{"compound": "BeZnS2", "space_group": "P3m1", "system": "+1% uniaxial strain along [0001]", "method": "PBEsol", "reciprocal of the direction-averaged inverse hole effective mass [m_e]": 0.539, "E(ε) − E(0) [meV/atom]": 0.807, "uniaxial stress σ (positive in tension) [GPa]": 1.687}
{"compound": "IrCu", "space_group": "P4/mmm", "method": "PBEsol", "room-temperature resistivity [μΩ-cm]": 14.4}